crystal, space group, case, method, result
SO3, "P-42_1c, #114", 2 GPa, r2SCAN+D3(BJ), calculated smallest valence-to-conduction band gap at the same k-point 6.267 eV
TiGeO4, I-4, -, HSE, calculated smallest valence-to-conduction band gap at the same k-point 6.358 eV
Li2AgF3, P-3m1, -, HSE, calculated smallest valence-to-conduction band gap at the same k-point 4.292 eV; hole effective mass (harmonic mean over directions) 2.785 m_e
TlPbCl3, "Pnma, #62", -, HSE, calculated smallest valence-to-conduction band gap at the same k-point 4.026 eV